indium tantalate (InTaO4) [Cmmm], applied [010]–[100] shear of +4.5% by HISS -> calculated electronic band gap 5.00 eV
Sc3TiGa2Co6 [Immm] by DFT-HSE06 -> calculated electronic band gap 0.00 eV
lonsdaleite-type tin, biaxially strained by -1.5% in the (0001) plane, cell otherwise fixed by WC -> calculated electronic band gap 0.00 eV; vs expt.: unstrained Sn (α): band gap 0.0 eV (300 K, direct)
W2Co6Al3Cu [I4mm] by HSE12s -> calculated electronic band gap 0.00 eV
Pt2Ni2CuRu3 [Fmmm], biaxially strained by +1% in the (001) plane by DFT-r2SCAN -> calculated electronic band gap 0.00 eV
TaNb2W2Ti [Cmmm] by DFT-HSE06 -> calculated electronic band gap 0.00 eV
Hf4GaAlN2 [P-6m2] by WC -> calculated electronic band gap 0.00 eV
ordered Sc0.5Al0.5N [P-4m2], at a pressure of 3 GPa by SCAN -> calculated electronic band gap 2.50 eV